DFT results

Formula	Symmetry	Method	Transverse elastic wave velocity in the polycrystal [km s⁻¹]	θ<sub>D</sub> from elastic constants [K]
Ta4MoRuC2N4	Cm	PET-OMAD-S (machine-learned potential)	2.520	375.5